Computed values

| Formula | Symmetry | System | Functional | Remark | Result |
|---|---|---|---|---|---|
| aqueous reaction of HF with SiF₃–NHSiH₃ (a molecular model of silicon nitride) to cleave the Si–N linkage | - | 4 further explicit waters, etchant at 1 mol/L, an alternative to the lowest path found, associative path | ωB97M-V/C-PCM//B3LYP-D4 | this method missed its lab check; ωB97M-V's Si-N barriers are far below those from measured etch rates | Gibbs energy barrier at 25 °C (largest rise from the reactants or any minimum reached first) 55.0 kJ/mol |
| HfZrO₄ | #7 | substitutional manganese on the hafnium site (Mn_Hf), polar orthorhombic phase, Hf and Zr in alternate (001) planes, charge +1, spin 2, about C1 symmetry, nucleus: O with 2 Hf at 2.01 to 2.23 Å and 1 Zr at 2.16 Å, 4.01 Å from the atom with the most spin | DD-PBE0 on HSE06 geometries | a state with opposed spins is lower; the ground state is unsure | isotropic ¹⁷O hyperfine coupling a -2.25 MHz; axial ¹⁷O hyperfine coupling b (A∥ = a + 2b) -2.38 MHz; quadrupole coupling eQVzz/h of ¹⁷O 1.70 MHz; net spin on the atom (in its Voronoi cell) 0.051 electrons |
| monoclinic HfO₂ | - | pair made of substitutional tin on the hafnium site and substitutional tungsten on the hafnium site (Sn_Hf–W_Hf), charge -1, spin 1/2, about C1 symmetry, nucleus: W with 7 O at 2.03 to 2.18 Å, part of the defect and with the most spin | hybrid DFT (HSE06) | transition-metal guests' couplings missed their lab check; this charge is never the stable one; may be spin-contaminated; the orbital term is left out, and may be large; the isotropic part lacks core polarization; in a test radical the isotropic part was over 25% off the all-electron value | axial ¹⁸³W hyperfine coupling b (A∥ = a + 2b) 19.3 MHz |
| Langmuir–Hinshelwood step CH₃CH₂OH* + F* → CH₃CH₂O* + HF* on the (111) surface of Rh precovered with 9.9 F per nm² | - | 1.01 nm² cell | harmonic transition-state theory on r2SCAN+rVV10//rev-vdW-DF2 | the same calculation in rev-vdW-DF2 missed its lab check on clean surfaces' barriers; the slab's lower magnetic state isn't used | log10 of the forward rate constant in s⁻¹ (200 °C, per site at unit coverages) 5.0; log10 of the forward rate constant in s⁻¹ (300 °C, per site at unit coverages) 6.3; log10 of the forward rate constant in s⁻¹ (400 °C, per site at unit coverages) 7.3 |
| the reaction Al(CH3CH(CH2)CH3)2(Cp)* → Al(CH3CH(CH2)CH3)2* + (Cp)* on Al/Ru-terminated RuAl(110) | - | - | optB88-vdW//rev-vdW-DF2 | the same calculation in rev-vdW-DF2 missed its lab check | energy of the transition state relative to the gas-phase reactant -2.92 eV |
| WF₆ on wurtzite ZnO(0001) fluorinated with 5.6 nm⁻² bridging F | - | coverage 0.92 per nm², reacted: split into WF5 (on O and Zn) and F (on Zn), 1 W-F bond opened | rev-vdW-DF2//r2SCAN+rVV10 | not checked against measurements; the slab has an unscreened polarization field; other products may be lower | reactive adsorption energy from the gas (negative if exothermic) -1.47 eV |
| IrF₃/Ir(100) | - | - | detailed balance with unit sticking on r2SCAN+rVV10//rev-vdW-DF2 | the same calculation in rev-vdW-DF2 missed its lab check on binding energies | log10 of the desorption rate constant in s⁻¹ (200 °C) -32.0; log10 of the desorption rate constant in s⁻¹ (300 °C) -23.3; log10 of the desorption rate constant in s⁻¹ (400 °C) -17.2 |
| Si(100)-(2×1):H,OH with one of each on every dimer and all OH along the same edge of the row | - | C atom (in C16H41HfN4; bonded to 3 H and C; one of 8 alike) of reacted Hf(NEt2)4 (turned into C16H41HfN4 (with H from the slab, on O)), coverage 0.42 per nm² | HSE06 ΔSCF on r2SCAN+rVV10 geometries | not checked against measurements; the surface is metastable, as it has a lower form; other products may be lower | core-level C 1s binding-energy shift (relative to C bonded to 3 H and C in gaseous Hf(NEt2)4) -0.42 eV |